Calculated properties

PBEsol on r²SCAN geometries predicts that a Be dopant on a Ta site (Be_{Ta}) in TaB2 (P6/mmm) (remark: not checked against measurements) has a solution energy (against bulk Be and bulk Ta) of 2.05 eV. HSE06 on r²SCAN geometries gives an extra W atom in amorphous HfAl2O5 (charge +1, Fermi level at mid-gap, mean over cells' lowest sites) (remark: not checked against measurements; a learned potential made the glass; the glass settled further in some cells) a solution energy (against a free W atom) of -3.46 eV. RPBE on r²SCAN geometries predicts that an Y dopant on a Zr site (Y_{Zr}) in ZrB2 (P6/mmm) (remark: not checked against measurements; may not be converged with the cell's size) has a solution energy (against bulk Y and bulk Zr) of 1.22 eV. r²SCAN predicts that an extra Cu atom in amorphous Ti37Al27C36 (relaxed from the largest voids, mean over sites) (remark: not checked against measurements; a learned potential made the glass; an estimate, as the glass settled further at some sites) has a solution energy (against bulk Cu) of -0.05 eV. PBEsol on r²SCAN geometries gives a Mn dopant on a Ta site (Mn_{Ta}) in Ta2AlC (P6_3/mmc) (remark: not checked against measurements) a solution energy (against bulk Mn and bulk Ta) of 1.53 eV. r²SCAN predicts that the V_Ti–P complex in TiSi2 (Cmcm) (P next to 8 Si, including the vacancy's formation, P taken from PH3 with release of H2, removed Ti referred to the pure element) (remark: not checked against measurements) has a solution energy (without zero-point energy) of 4.58 eV and a solution energy (with zero-point energy) of 4.39 eV. DD-PBE0 on r²SCAN geometries predicts that an extra Co atom in amorphous Al3O3N (charge -1, Fermi level at mid-gap, mean over cells' lowest sites) (remark: not checked against measurements; a learned potential made the glass) has a solution energy (against a free Co atom) of 1.12 eV. r²SCAN+rVV10 on r²SCAN geometries predicts that amorphous Al2O3 with one added Ag atom (charge -1, Fermi level at mid-gap, mean over cells' lowest sites) (remark: not checked against measurements; a learned potential made the glass; the glass settled further in some cells) has a solution energy (against bulk Ag) of 3.49 eV and a solution energy (against a free Ag atom) of 0.31 eV. r²SCAN+rVV10 on r²SCAN geometries gives an extra Co atom in amorphous SiO2 of ordinary density, built by bond switching (charge +3, Fermi level at mid-gap, mean over cells' lowest sites) (remark: not checked against measurements; the glass is a bond-switching model; charge or spin leaves the guest in some cells) a solution energy (against bulk Co) of 8.39 eV and a solution energy (against a free Co atom) of 3.50 eV. PBEsol on r²SCAN geometries gives a Pt dopant on a Mo site (Pt_{Mo}) in MoC (P-6m2) (rich limits set by the pure elements or spontaneous vacancies, ignoring other compounds) (remark: not checked against measurements) a solution energy (Mo-rich, Pt from bulk Pt) of 2.73 eV and a solution energy (C-rich, Pt from bulk Pt) of 2.28 eV. HSE06 on r²SCAN geometries gives Rh_i in Si-rich a-SiN:H with 13 at.% H (charge 0, mean over cells' lowest sites) (remark: not checked against measurements; the glass is a bond-switching model) a solution energy (against a free Rh atom) of -4.16 eV. RPBE on r²SCAN geometries gives Si on N's site in VN (P-6m2) (rich limits set by the pure elements or spontaneous vacancies, ignoring other compounds) (remark: not checked against measurements) a solution energy (V-rich, Si from bulk Si) of 3.90 eV and a solution energy (N-rich, Si from bulk Si) of 5.85 eV. PBEsol on r²SCAN geometries predicts that a Re dopant on a Ru site (Re_{Ru}) in RuAl (Pm-3m) (remark: not checked against measurements) has a solution energy (against bulk Re and bulk Ru) of 1.24 eV. RPBE on r²SCAN geometries predicts that an extra Ge atom in amorphous Ti47N33O20 (relaxed from the largest voids, mean over sites) (remark: not checked against measurements; a learned potential made the glass) has a solution energy (against bulk Ge) of 1.80 eV. RPBE on r²SCAN geometries predicts that a Zr dopant on a Si site (Zr_{Si}) in TaSi2 (P6_222) (remark: not checked against measurements) has a solution energy (against bulk Zr and bulk Si) of 1.91 eV. RPBE on r²SCAN geometries gives Be on Nb's site in Nb2N (P-31m) (rich limits set by the pure elements or spontaneous vacancies, ignoring other compounds) (remark: not checked against measurements) a solution energy (Nb-rich, Be from bulk Be) of 2.19 eV and a solution energy (N-rich, Be from bulk Be) of 0.97 eV.